TiV3 (space group Cmcm), (001) surface, 8.4 Å film
functional: HSEsol
remark: doubtful: it includes the strain energy of another functional's geometry
E_surf: 2.38 J/m²

CsKCd2Sb2 (space group C2/m)
functional: GGA-PBEsol
cell length a: 8.316 Å
unit-cell parameter b: 4.818 Å
unit-cell edge length c: 10.89 Å
crystal density: 4.875 g cm⁻³
mean nearest-neighbour (NN) spacing: 3.136 Å
mean bond length at the K site for 12-fold coordination: 3.741 Å

Cd4Hg3Te7 (space group R3m), Mg substituting for Cd (site 3 of 4), 1 in 12
functional: HSE
calculated largest Eg near the Fermi energy: 0.643 eV
calculated E_LUMO − E_HOMO: 0.643 eV

InGaSe2 (space group C2/m)
functional: SCAN+rVV10
conduction-band effective mass: 0.13 m0